Q: What does WC give for Zn4TaPN6 (Cm) (remark: doubtful: it includes the strain energy of another functional's geometry)?
A: The ΔHf is -0.5 eV/atom.

Task: estimate the optPBE-vdW result for Sb3Ga2PAs4 (Imm2).
Answer: electronic density of states near the Fermi level (within about 0.2 eV) 0.335 states/eV per atom

Q: What does DFT-r2SCAN give for WVGeSi3 (Amm2)?
A: The resistivity ρ at 300 K is 16 μΩ·cm.

Q: What does DFT-r2SCAN give for PbMg2CdTeSSe2 (P1)?
A: The harmonic average of the effective mass of holes over crystal directions is 0.640 m₀, the highest Γ-point phonon frequency of the simulation cell is 322.1 cm⁻¹ and the ΔE_mix vs. Cm PbCd3TeSSe2 and Cm PbMg3TeSSe2 is 0.873 meV per atom.